{"formula": "metathesis reaction HfH2Cl2 + BH3 → HfH3Cl + BH2Cl in the gas phase", "xc": "ωB97X-D3(BJ)", "r(Hf–Cl) of the reacting bond in the first reactant [Å]": 2.32, "Mayer's bond order for the reacting hafnium-chlorine bond in the first-listed reactant": 1.15, "q(Hf) (Hirshfeld, reactant 1) [e]": 0.69, "r(B-H) for the reacting bond of reactant 2 [Å]": 1.20, "Mayer bond order of the second reactant's reacting boron–hydrogen bond": 0.98, "Hirshfeld charge on B in the second reactant [e]": 0.18}